At the OFR2 level, V2Pt6B in Fm-3m shows a total magnetic moment per atom of 0.55 μ_B/atom.
At the r2SCAN meta-GGA level, RhFe3Si4 in No. 146 shows a total magnetic moment per atom of 0.40 μ_B/atom.